Formula  Space group  Theory  Density of states within about 0.2 eV of the Fermi level [states/eV per atom]  Spin polarisation near the Fermi level [%]  Largest spin moment on one atom [μB]
MnGeS3  Cmcm  r2SCAN meta-GGA  0.448  44.63  3.539